## trigonal Al$_{6}$As$_{5}$Sb [P3m1, #156]
revTPSS results
calculated widest gap in the density of states around E$_{F}$: 0.549 eV
calculated gap between the highest occupied and lowest unoccupied levels: 0.549 eV

## Au4In10Bi [P-1], neutral Au vacancy (site 1 of 2), 30-atom cell, from the pure elements
DFT-r2SCAN results
E$_{form}$: 1.18 eV

## orthorhombic barium calcium manganese telluride (BaCaMnTe$_{3}$) [Cmcm, #63], substitutional Bi impurity at the Te site (Bi$_{\mathrm{Te}}$) (6-fold site), sublattice concentration 1/18
DFT-PBEsol results
remark: not the ground state
total magnetic moment per cell: 29 μB
highest spin moment of any atom: 4.186 μB

## RbK2Ag3Sb2 [R-3m], neutral K vacancy, 32-atom cell
DFT-HSE06 results
calculated widest gap in the density of states around E$_{F}$: 1.590 eV
calculated gap between the highest occupied and lowest unoccupied levels: 0.000 eV

## tetragonal beryllium cadmium telluride (BeCd$_{3}$Te$_{4}$) [I$\bar{4}$2m, #121], (100) face, slab thickness = 12.5 Å
DFT-HSE06 results
average nearest-neighbour interatomic distance: 2.567 angstrom
film thickness t from the outermost nuclear positions: 13.07 angstrom
separation of the closest pair of atoms: 2.375 angstrom

## RaPo3 [P4/mbm], (100) surface, 8.2 Å film
DFT-HSE06 results
average nearest-neighbour interatomic distance: 3.282 angstrom
film thickness t from the outermost nuclear positions: 7.663 angstrom
separation of the closest pair of atoms: 3.108 angstrom

## BaPbOsO6 [P312], neutral Ba interstitial, 27-atom cell
DFT-PBEsol results
total magnetic moment per cell: 1.999 μB
highest spin moment of any atom: 0.436 μB

## W-Ru-Ni compound W$_{2}$RuNi, (100) film, approximately 8 Å in thickness, {110}-oriented with respect to the parent tetragonal axes
HISS results
mean density of states in a window of roughly ±0.2 eV centred on E$_{F}$: 0.536 states/eV per atom

## monoclinic lead tin selenide (Pb$_{5}$Sn$_{2}$Se$_{7}$) [C2/m, #12]
DFT-r2SCAN results
cell length a: 7.512 angstrom
lattice parameter b: 30.38 angstrom
unit-cell parameter c: 4.336 angstrom

## monoclinic In$_{3}$Al$_{5}$PAs$_{7}$ [Pm, #6]
DFT (LDA) results
calculated widest gap in the density of states around E$_{F}$: 0.846 eV
calculated gap between the highest occupied and lowest unoccupied levels: 0.846 eV

## orthorhombic MgCd$_{2}$SSe$_{2}$ [Cmc2$_{1}$, #36], (010) face, slab thickness = 7.3 Å
TASK results
VBM depth below vacuum: 6.22 eV

## rhombohedral cadmium mercury zinc sulfide (Cd$_{3}$HgZnS$_{5}$) [R3m, #160]
DFT-HSE06 results
calculated energy band gap: 1.56 eV

## monoclinic tin tungsten molybdenum sulfide (Sn$_{2}$WMo$_{2}$S$_{10}$) [Cm, #8]
r²SCAN+D3(BJ) results
formation energy per atom: -0.59 eV per atom

## tetragonal iridium germanide (Ir$_{5}$Ge$_{7}$) [I4mm, #107], neutral Ge monovacancy (V$_{\mathrm{Ge}}$) (site 1 of 3), supercell size: 36 atoms
r²SCAN+SOC results
mean density of states in a window of roughly ±0.4 eV centred on E$_{F}$: 0.338 states/eV per atom

## Mg2CdZnS4 [I-42m], Bi substituting for Cd, 1 in 4
N12 results
remark: doubtful: it includes the strain energy of another functional's geometry
substitutional energy: 2.59 eV

## YPd3Al2 [P63/mmc], Co substituting for Pd (4-fold site), 1 in 24
DFT-r2SCAN results
substitutional energy: 1.49 eV

## tetragonal Sc-Rh-Al compound Sc$_{3}$Rh$_{2}$Al [P4/mmm, #123]
DFT-PBEsol results
mean density of states in a window of roughly ±0.4 eV centred on E$_{F}$: 0.503 states/eV per atom

## Mo4S2Te5Se [Pm]
r²SCAN+rVV10 results
bulk elastic modulus: 43 GPa

## orthorhombic Mn-Fe compound MnFe$_{7}$ [Cmmm, #65], (100) face, slab thickness = 5.6 Å
HSE12s results
magnetic moment: 3.21 μB/atom

## V$_{3}$PO$_{7}$, (11-20) film, film thickness ~8 Å, plane indexed on the ordered lattice
PBEsol+U results
VBM depth below vacuum: 4.60 eV

## wolframite-type magnesium molybdate, substitutional Na impurity at the Mo site (Na$_{\mathrm{Mo}}$), sublattice concentration 1/4
SCAN+rVV10 results
remark: doubtful: it includes the strain energy of another functional's geometry
substitutional energy: 11.53 eV

## monoclinic sodium lithium zinc oxide (NaLiZnO$_{2}$) [C2/m, #12]
DFT-PBEsol results
formation energy per atom: -1.56 eV per atom

## hexagonal Lu-Ir-Al compound LuIrAl [P$\bar{6}$2m, #189], (10$\bar{1}$0) face, slab thickness = 12.0 Å
TASK results
mean density of states in a window of roughly ±0.2 eV centred on E$_{F}$: 0.621 states/eV per atom

## Mn6CN2 [P-31m], (11-20) surface, 7.1 Å film
PBEsol+DMFT results
largest screened d-shell local moment in the paramagnetic phase: 3.441 μB
largest instantaneous d-shell moment m$_{inst}$: 3.647 μB